We ran r2SCAN on tetragonal Au2Pd3Pt(110) surface (No. 123) (11.9 Å slab) and found that its surface energy per unit area is 1.57 J/m².